{"compound": "monoclinic ZrO₂", "space_group": "No. 14", "system": "N_{O}-Cl_{O} associate, charge -1, spin 1/2, on the O site with 4 Zr at a mean 2.21 Å and the O site with 3 Zr at a mean 2.09 Å, about C1 symmetry, nucleus: Zr with 6 O at 2.10 to 2.28 Å and 1 Cl at 2.42 Å, with the most spin", "method": "PBEsol on HSE06 geometries", "remark": "hardly checked against measurements for such a metal; the orbital term is left out, and may be large; the isotropic part lacks core polarization", "⁹¹Zr anisotropic hyperfine coupling constant b (A∥ = a + 2b) [MHz]": -8.74}
{"compound": "HfZrO₄", "space_group": "No. 7", "system": "Hᵢ-Si_{Hf} associate, polar orthorhombic phase, Hf and Zr in alternate (001) planes, charge 0, spin 1/2, about C1 symmetry, nucleus: Zr with 7 O at 2.09 to 2.31 Å, 3.3 Å from the atom with the most spin", "method": "HSE06 hybrid DFT", "remark": "this charge is never the stable one; the isotropic part lacks core polarization", "⁹¹Zr anisotropic hyperfine coupling constant b (A∥ = a + 2b) [MHz]": -0.78}